formula & space group & theory & lowest optical phonon at the zone centre (negative if imaginary) [cm⁻¹] \\
\hline
orthorhombic CaPdAu & Imma & PET-OMat-S (machine-learned potential) & 53.85 \\